Formula, Space group, experiment, Functional, Remark, Result
FePdF5, P-1, -, r2SCAN, -, largest atomic magnetic moment 3.88 μB; μ0M 0.39 T; FM stabilisation energy against the most favourable competing order 18.5 meV per magnetic atom
In2Po2Se, Cc, -, r²SCAN+rVV10, -, density 6.82 g/cm3; crystal binding energy relative to isolated atoms 2.96 eV atom⁻¹
Zr6OsPd2, P-62m, -, PBEsol, -, net magnetization 0.0 μB per atom
K2CuP, No. 63, -, HSE06, -, calculated band gap Eg 1.9 eV
KAgC2, No. 123, -, r2SCAN, -, atomic volume 24 Å^3/atom
MnGeF8, No. 12, -, r²SCAN+U, -, enthalpy of formation -2.5 eV atom⁻¹
LiBa2PuO6, No. 225, -, r2SCAN, -, energy release (−ΔE) on reactive uptake of CO2 1.62 eV per molecule; first-step CO2 uptake by mass 8.5 %
(SeCl3)(SO3Cl), No. 4, -, r²SCAN+D4, -, atomic volume 22 Å^3/atom
Zr2HgS, No. 166, -, r2SCAN, -, net magnetization 0.0 μB per atom
HB3O5, No. 14, -, r2SCAN, -, enthalpy of formation -2.3 eV atom⁻¹
BaSi3, No. 139, -, PBE, -, atomic volume 22 Å^3/atom
LaYNi2O6, No. 4, -, r2SCAN, -, atomic volume 11 Å^3/atom
LiHoS2, No. 166, -, PBE, 4f moments left out, net magnetization 0.0 μB per atom
Sc5Mn3Fe2Ni20, No. 5, -, r2SCAN, -, largest atomic magnetic moment 4.02 μB; μ0M 0.80 T; magnitude of the spin polarization at the Fermi level 73 %; FM stabilisation energy against the most favourable competing order 70 meV per magnetic atom
NaNbTe2, No. 194, -, r2SCAN, -, atomic volume 25 Å^3/atom
α-TeO2, -, cohesive energy = 241.8 kcal/mol, diffusion Monte Carlo on cohesion (with LDA's fixed nodes), -, E_coh (DMC) 3.53 eV atom⁻¹